bare Si(100), with buckled dimers (p(2×2)), C atom (bonded to H, 2 C and Pt; one of 2 alike) of intact adsorbed Pt(MeCp)Me3, coverage 0.85 per nm²; r2SCAN ΔSCF on r2SCAN+rVV10 geometries (remark: its lab check passed, but had no case like this; partly dissociated, with a bond stretched by over 18%; at best metastable, as a reacted form is lower); core-level C 1s binding energy (from the vacuum level of the adsorbate-free surface, calibrated to one measured line): 289.70 eV
the reaction Ru(EtCp)(dmpd)* → Ru(cyclo[C(CH2CH3)CCHCHCH])(dmpd)* + H* on Ru(10-15) precovered with 1.2 dmpd per nm², 1.69 nm² cell, dmpd: 2,4-dimethylpentadienyl; harmonic transition-state theory on optB88-vdW//rev-vdW-DF2 (remark: the same calculation in rev-vdW-DF2 missed its lab check on clean surfaces' barriers; may be too fast, as any rise to the separated fragments isn't counted); log10 of the forward rate constant in s⁻¹ (200 °C): 10.8; log10 of the forward rate constant in s⁻¹ (300 °C): 11.1; log10 of the forward rate constant in s⁻¹ (400 °C): 11.4; log10 of the reaction probability per collision from the gas (300 °C, if the layer doesn't block it): 0.0
pristine wurtzite ZnO(10-10), C atom (in CH3; bonded to 3 H, and to Zn of the surface) of the adsorbed product of the step GaMe3 → GaMe2* + Me*, areal coverage of 0.75 per square nanometer; r2SCAN on r2SCAN+rVV10 geometries (remark: the product may have lower forms); Bader charge of C (ground state): -0.23 e; Bader charge of C (with the core hole, counting its charge): -1.15 e; adsorbate's gain of Bader electrons with the core hole (which overstates the charge transfer): 0.40
diamond-cubic germanium, bismuth-vacancy complex (VGe–BiGe), at the measured lattice, charge 0, spin 1/2, about Cs symmetry, nucleus: Ge with 3 Ge at 2.44 to 2.45 Å and 1 Bi at 2.76 Å, 4.58 Å from the atom with the most spin, mean of 2 alike; r2SCAN on HSE06 geometries (remark: probably depends on the cell's size; sensitive to the k-mesh; the isotropic part lacks core polarization); isotropic ⁷³Ge hyperfine coupling a: -6.85 MHz; axial ⁷³Ge hyperfine coupling b (A∥ = a + 2b): -2.07 MHz
bare Rh(111), ordered monolayer of the phosphonic acid C8H19O3P (R-PO(OH)2 → RPO3H* + ½ H2, R = octyl), 4.6 molecules per nm², 2 per cell; BEEF-vdW on rev-vdW-DF2 geometries (remark: not checked against measurements); reaction energy per molecule (from the uncoated surface and the gas, negative if favourable): -1.47 eV; work function of the uncoated surface: 5.36 eV
Cu (copper) [Fm-3m], Zn-F complex formed by replacing two Cu atoms with one Zn and one F, 108-site supercell, pair separation 2.35 Å, lattice-site separation 2.53 Å, 3 common host neighbors; r²SCAN; change in the relaxation volume on pairing: 0.0 Å³; largest displacement of a host atom: 0.09 Å; Bader charge of Zn: 0.38 e; shortest Zn-Cu distance: 2.53 Å; displacement of Zn off the lattice site: 0.01 Å; Bader charge of F: -0.76 e
pristine monoclinic HfO2(-111), etch step *OH + *OH → *O + H2O(g) (H2O forming from OH and a neighbouring OH; once the site has reacted with 2 HF), 1.31 nm² surface cell; rev-vdW-DF2//r2SCAN+rVV10 (remark: not checked against measurements; a better way to the gas may need less; other bonds change too; the reference surface relaxed to a lower form); desorption energy of the gaseous product: 1.75 eV
added hydrogen atom in amorphous TaC, in one cell, at the highest saddle of the easiest endless path, with nearby atoms C 1.44, Ta 1.86, Ta 1.88 Å away; r²SCAN (remark: a learned potential made the glass); imaginary vibrational frequency of H in the fixed host (lowest of three modes): 1058 cm⁻¹; vibrational frequency of H in the fixed host (middle of three modes): 1011 cm⁻¹; vibrational frequency of H in the fixed host (highest of three modes): 1866 cm⁻¹
beta-Si3N4 [P63/m], Tc on Si's site, charge -2, spin 1/2, about C1 symmetry, nucleus: Si with 4 N at 1.64 to 1.77 Å, 3.03 Å from the atom with the most spin; r2SCAN on HSE06 geometries; net spin on the atom (in its Voronoi cell): 0.016 electrons
amorphous In-Ga-Zn oxide (In:Ga:Zn = 1:1:2), O atom (bonded to 1 In and 2 Ga; 3.09 Å from the defect) at an O vacancy holding one H (charge -1; as H on metal; the missing O was bonded to 2 Ga and 1 Zn; nearest metals Ga at 1.5 Å, Ga at 1.7 Å, Zn at 2.1 Å, Zn at 3.2 Å and Zn at 3.4 Å); r²SCAN (remark: such values missed their lab check; a learned potential made the glass; metals trap two of the electrons, and in HSE06 such forms are almost never as stable as charge +1); quadrupole coupling C_Q of ¹⁷O: 5.17 MHz; field-gradient asymmetry η: 0.59
RhAl (rhodium aluminide) [Pm-3m], sulfur interstitial (S_i), most stable position, S coordination: 2 Al + 4 Rh, S precursor: H2S, by-product: H2; RPBE on rescaled r2SCAN geometries (remark: not checked against measurements; the small cell strains the interstitial, raising its energy); solution energy (without zero-point energy): 5.46 eV; solution energy (with zero-point energy from r2SCAN): 5.41 eV
VN (vanadium mononitride) [P-6m2], zinc interstitial (Zn_i); PBEsol on r2SCAN geometries (remark: not checked against measurements; a structure wasn't relaxed in its final electronic state); solution energy (against bulk Zn): 9.85 eV
aqueous conversion of [Ce(C4H4O6)(OH)(H2O)5] (distorted pentagonal bipyramidal, doublet, ligand bound by 1 carboxyl O, protonated at alcohol O ×2) to [Ce(C4H4O6)(OH)(H2O)4] (dodecahedral, doublet, ligand bound by 1 alcohol OH and 2 carboxyl O, protonated at alcohol O and coordinated alcohol O), balanced by liquid water; ligand, in any protonation state: L-tartrate; ωB97M-V/SMD//B3LYP-D4 with no outer waters (remark: not checked against measurements); standard Gibbs energy change at 25 °C: -3.6 kJ/mol
(110) 180° DW in polar Pca21-phase Zr0.75Hf0.25O2, with the tetragonal pattern kept and the polar layers shifted by half a cell, cations ordered with one Hf in each 12-atom cell; GGA-PBEsol (remark: not checked against measurements; the cell's two walls differ); wall energy: 347.3 mJ/m²; barrier for the whole wall to move one step (with oxygen staying in its cation tetrahedron): 23.0 mJ/m²
amorphous In-Ga-Zn oxide (In:Ga:Zn = 3:2:1), O atom (bonded to 1 Ga and 2 Zn; 3.54 Å from the defect) at interstitial H (charge +1; as a hydroxyl; nearest metals Zn at 2.3 Å, In at 2.4 Å, In at 2.6 Å, In at 2.7 Å and In at 3.5 Å); HSE06 on r2SCAN geometries (remark: such values missed their lab check; a learned potential made the glass); quadrupole coupling C_Q of ¹⁷O: -4.75 MHz
BN (boron nitride) [F-43m], nitrogen antisite on the boron site (NB), total spin moment of 0 μB in the 0 charge state and 1 μB in the -1 charge state; HSE06 + one-dimensional multiphonon theory (remark: a lower electronic state was found; such values missed their lab check badly, and real capture can be far faster); direct multiphonon capture cross-section at 300 K (electron capture at charge 0): 1.6e-18 cm²; direct multiphonon capture cross-section at 150 K (electron capture at charge 0): 9.5e-19 cm²; direct multiphonon capture cross-section at 450 K (electron capture at charge 0): 5.3e-18 cm²; direct multiphonon capture coefficient at 300 K (electron capture at charge 0): 2.9e-11 cm³/s; activation energy of the capture cross-section near 300 K (electron capture at charge 0): 0.06 eV
W(CO)6/GaN(10-10), clean surface, molecularly adsorbed at 1.01 per nm²; r2SCAN+rVV10 (remark: at best metastable, as a reacted form is lower in r2SCAN+rVV10); deformation energy of the surface: 1.12 eV; deformation energy of the adsorbate: 2.06 eV; interaction energy of the deformed adsorbate and surface: -5.40 eV; nonlocal dispersion term of the adsorption energy: -0.70 eV
the aqueous cleavage of the Ga-Sb bond of Ga(OH)2(H2O)-SbH2 (a cluster model of GaSb) by HF, 3 further explicit waters, etchant at 1 mol/L, an alternative to the lowest path found, a path on which the metal first binds the new group; r2SCAN-D4/SMD//B3LYP-D4 (remark: this method missed its lab check; the metal has fewer neighbors than in many solids, so may react far more easily than its film; the metal may hold too few waters; ωB97M-V's barriers on metals are below measured ones); Gibbs energy barrier at 25 °C (largest rise from the reactants or any minimum reached first): 99.9 kJ/mol
alpha-Al2O3 [R-3c], interstitial Fe, neutral, 2 unpaired electrons; HSE; on-site force constant of Fe (softest direction): 10.3 eV/Å²; on-site force constant of Fe (intermediate direction): 10.3 eV/Å²; on-site force constant of Fe (stiffest direction): 25.3 eV/Å²
the gas-phase dissociative ionization e⁻ + HfEt(NMe2)3 → HfEt(NMe2)2 + NMe2⁺ (rearranged) + 2 e⁻; B2GP-PLYP-D3(BJ)//ωB97X-D3(BJ) (remark: not checked against measurements); thermochemical threshold energy at 0 K: 10.06 eV
a shorted capacitor of polar (Pca21) Hf0.5Zr0.5O2 (001) between Nb(110) electrodes, 8 cation planes thick, ordered alloy, bcc Nb strained to fit the film, abrupt single-domain model, polarization counted from cubic fluorite, polarized from bottom to top, with one O moved from the film's outermost layer into the electrode at the bottom interface, one per 79 Å², neutral cell; PBEsol with a finer k-mesh on r2SCAN+rVV10 geometries (remark: the same calculation in r2SCAN+rVV10 missed its lab check); energy to move that O into the electrode: 0.90 eV
bixbyite lanthana, copper interstitial (Cu_i); r2SCAN with HSE06 band edges (remark: a lower state may be missing; the carriers may be the host's own; such peaks were too low in GaN); emission peak if radiative (electron capture at charge +2): 2.83 eV
gas-phase dissociative ionization e⁻ + SbMe2(OiPr) → SbMe(OiPr) + CH3⁺ + 2 e⁻; ωB97M-V//ωB97X-D3(BJ) (remark: not checked against measurements); thermochemical threshold energy at 0 K: 12.25 eV
the reaction NO* → N* + O* on Al/Ru-terminated RuAl(110); RPBE//rev-vdW-DF2 (remark: not checked against measurements); reaction energy (each species adsorbed separately): -1.61 eV